According to r2SCAN, Cl4 Cu1 Ga1 (Pna2$_1$, orthorhombic) has a shear modulus of 6.4 GPa, a Young's modulus of 15.7 GPa, a Poisson ratio of 0.22, a density of 3.00 g/cm³, a hydrostatic bulk modulus of 8.8 GPa and a universal anisotropy index of 1.0. At the r²SCAN+rVV10 level, SrMgBiF (P4/nmm) shows a shear modulus of 27.0 GPa, a Young's modulus of 67.5 GPa, a Poisson ratio of 0.25, a density of 5.88 g/cm³, a hydrostatic bulk modulus of 44.6 GPa and a universal anisotropy index of 0.40. According to r²SCAN+rVV10, C15H17N3O (P-1) has a shear modulus of 4.6 GPa, a Young's modulus of 12.3 GPa, a Poisson ratio of 0.34, a density of 1.37 g/cm³, a hydrostatic bulk modulus of 12.9 GPa and a universal anisotropy index of 2.0. According to r2SCAN, Fe1 Rh4 Sn1 Zn2 (P4/mmm, tetragonal) has a shear modulus of 92.1 GPa, a Young's modulus of 240 GPa, a Poisson ratio of 0.30, a density of 10.6 g/cm³, a hydrostatic bulk modulus of 201 GPa and a universal anisotropy index of 0.28. In the lab, B2 Ba4 N4 O1 (orthorhombic) shows a density of 5.081 g/cm³ (calculated from X-ray cell). According to r2SCAN, B2 Ba4 N4 O1 (Cmce, orthorhombic) has a shear modulus of 18.2 GPa, a Young's modulus of 49.5 GPa, a Poisson ratio of 0.36, a density of 5.06 g/cm³, a hydrostatic bulk modulus of 58.6 GPa and a universal anisotropy index of 2.4. According to r2SCAN, Zr2Pt2SnGe (Pm) has a shear modulus of 68.0 GPa, a Young's modulus of 177 GPa, a Poisson ratio of 0.30, a density of 10.3 g/cm³, a hydrostatic bulk modulus of 151 GPa and a universal anisotropy index of 0.14. According to r2SCAN, Ba2 Pd6 Sb1 Si1 (R-3m, rhombohedral) has a shear modulus of 14.3 GPa, a Young's modulus of 40.5 GPa, a Poisson ratio of 0.42, a density of 7.73 g/cm³, a hydrostatic bulk modulus of 84.4 GPa and a universal anisotropy index of 15. At the r2SCAN level, Ir1 Mg1 O6 Sr2 (I4/m, tetragonal) shows a shear modulus of 53.7 GPa, a Young's modulus of 143 GPa, a Poisson ratio of 0.33, a density of 6.62 g/cm³, a hydrostatic bulk modulus of 142 GPa and a universal anisotropy index of 0.47. At the r2SCAN level, Ba1 Rh1 Sn3 (I4mm, tetragonal) shows a shear modulus of 31.5 GPa, a Young's modulus of 82.0 GPa, a Poisson ratio of 0.30, a density of 7.45 g/cm³, a hydrostatic bulk modulus of 68.4 GPa and a universal anisotropy index of 0.04. According to r2SCAN, Pt2 Si2 Y3 (Cmcm, orthorhombic) has a shear modulus of 58.8 GPa, a Young's modulus of 151 GPa, a Poisson ratio of 0.28, a density of 8.27 g/cm³, a hydrostatic bulk modulus of 115 GPa and a universal anisotropy index of 0.29. According to r2SCAN, Ta9NbO25 (I-4) has a shear modulus of 75.5 GPa, a Young's modulus of 199 GPa, a Poisson ratio of 0.32, a density of 7.35 g/cm³, a hydrostatic bulk modulus of 181 GPa and a universal anisotropy index of 1.3. According to r2SCAN, Mg15In4Ga (P4/mmm) has a shear modulus of 23.6 GPa, a Young's modulus of 60.2 GPa, a Poisson ratio of 0.28, a density of 3.40 g/cm³, a hydrostatic bulk modulus of 44.9 GPa and a universal anisotropy index of 0.07. At the r2SCAN level, Sr2AuGa (P21/m) shows a shear modulus of 13.1 GPa, a Young's modulus of 35.0 GPa, a Poisson ratio of 0.34, a density of 6.03 g/cm³, a hydrostatic bulk modulus of 35.7 GPa and a universal anisotropy index of 0.35. At the r2SCAN level, Ca1 Ga2 Pd1 Pt1 (P4/nmm, tetragonal) shows a shear modulus of 17.1 GPa, a Young's modulus of 48.5 GPa, a Poisson ratio of 0.42, a density of 8.54 g/cm³, a hydrostatic bulk modulus of 92.0 GPa and a universal anisotropy index of 3.0. According to r2SCAN, In5 Ir2 Sc4 (P2/m, monoclinic) has a shear modulus of 40.9 GPa, a Young's modulus of 105 GPa, a Poisson ratio of 0.28, a density of 8.12 g/cm³, a hydrostatic bulk modulus of 80.0 GPa and a universal anisotropy index of 0.41. According to r2SCAN, Sc1 Se3 Y1 (Cmcm, orthorhombic) has a shear modulus of 31.0 GPa, a Young's modulus of 81.6 GPa, a Poisson ratio of 0.32, a density of 5.20 g/cm³, a hydrostatic bulk modulus of 74.6 GPa and a universal anisotropy index of 2.0. According to r2SCAN, Nb2Zn3Al (R-3m) has a shear modulus of 108 GPa, a Young's modulus of 263 GPa, a Poisson ratio of 0.22, a density of 7.57 g/cm³, a hydrostatic bulk modulus of 156 GPa and a universal anisotropy index of 0.02. At the r²SCAN+rVV10 level, Ba3TlBr (P21/m) shows a shear modulus of 8.5 GPa, a Young's modulus of 21.6 GPa, a Poisson ratio of 0.28, a density of 5.32 g/cm³, a hydrostatic bulk modulus of 15.0 GPa and a universal anisotropy index of 2.4. According to r2SCAN, Fe1 Pt2 Sc1 (P4/mmm, tetragonal) has a shear modulus of 74.7 GPa, a Young's modulus of 196 GPa, a Poisson ratio of 0.31, a density of 13.3 g/cm³, a hydrostatic bulk modulus of 176 GPa and a universal anisotropy index of 0.25. At the r2SCAN level, Cr1 Ir1 Rh4 (Cmmm, orthorhombic) shows a shear modulus of 165 GPa, a Young's modulus of 410 GPa, a Poisson ratio of 0.24, a density of 13.3 g/cm³, a hydrostatic bulk modulus of 262 GPa and a universal anisotropy index of 0.34. At the r²SCAN+rVV10 level, Br10 Co1 Er6 (P-1, triclinic) shows a shear modulus of 16.4 GPa, a Young's modulus of 40.6 GPa, a Poisson ratio of 0.23, a density of 6.24 g/cm³, a hydrostatic bulk modulus of 24.5 GPa and a universal anisotropy index of 0.81. According to r2SCAN, Ni9 Ti2 Zn1 (P4/mmm, tetragonal) has a shear modulus of 99.7 GPa, a Young's modulus of 258 GPa, a Poisson ratio of 0.29, a density of 8.48 g/cm³, a hydrostatic bulk modulus of 207 GPa and a universal anisotropy index of 0.74. At the r2SCAN level, Ca3SnSi2O9 (P21/c) shows a shear modulus of 61.6 GPa, a Young's modulus of 158 GPa, a Poisson ratio of 0.28, a density of 3.79 g/cm³, a hydrostatic bulk modulus of 119 GPa and a universal anisotropy index of 0.08. At the r2SCAN level, Ta4ZnGe (P4/mcc) shows a shear modulus of 126 GPa, a Young's modulus of 314 GPa, a Poisson ratio of 0.25, a density of 14.4 g/cm³, a hydrostatic bulk modulus of 208 GPa and a universal anisotropy index of 0.13. According to r²SCAN+U, Cr3 Mn1 O24 P6 (P1, triclinic) has a shear modulus of 48.8 GPa, a Young's modulus of 118 GPa, a Poisson ratio of 0.20, a density of 3.15 g/cm³, a hydrostatic bulk modulus of 65.9 GPa and a universal anisotropy index of 0.46. At the r2SCAN level, N1 O1 Zr6 (R32, rhombohedral) shows a shear modulus of 66.0 GPa, a Young's modulus of 171 GPa, a Poisson ratio of 0.30, a density of 6.61 g/cm³, a hydrostatic bulk modulus of 139 GPa and a universal anisotropy index of 0.22. At the r2SCAN level, Mo4 Nb1 Ti1 (Cmmm, orthorhombic) shows a shear modulus of 99.8 GPa, a Young's modulus of 261 GPa, a Poisson ratio of 0.30, a density of 9.07 g/cm³, a hydrostatic bulk modulus of 222 GPa and a universal anisotropy index of 0.29. At the r2SCAN level, Al1 Cu2 Mg3 (Fd-3m, cubic) shows a shear modulus of 49.8 GPa, a Young's modulus of 122 GPa, a Poisson ratio of 0.22, a density of 3.80 g/cm³, a hydrostatic bulk modulus of 73.0 GPa and a universal anisotropy index of 0.15. According to r²SCAN+rVV10, Ir1 Nb2 S6 (C2/m, monoclinic) has a shear modulus of 26.7 GPa, a Young's modulus of 67.0 GPa, a Poisson ratio of 0.26, a density of 5.38 g/cm³, a hydrostatic bulk modulus of 36.3 GPa and a universal anisotropy index of 6.0. According to r2SCAN, CaInGa3 (Pmn21) has a shear modulus of 32.8 GPa, a Young's modulus of 81.8 GPa, a Poisson ratio of 0.25, a density of 5.46 g/cm³, a hydrostatic bulk modulus of 53.9 GPa and a universal anisotropy index of 0.69. At the r2SCAN level, Ag4 Al2 Y3 (C2/m, monoclinic) shows a shear modulus of 34.2 GPa, a Young's modulus of 89.4 GPa, a Poisson ratio of 0.31, a density of 6.38 g/cm³, a hydrostatic bulk modulus of 74.4 GPa and a universal anisotropy index of 0.31. According to r2SCAN, Pd1 Ru2 Ta1 (P4/mmm, tetragonal) has a shear modulus of 149 GPa, a Young's modulus of 380 GPa, a Poisson ratio of 0.27, a density of 13.9 g/cm³, a hydrostatic bulk modulus of 279 GPa and a universal anisotropy index of 0.66.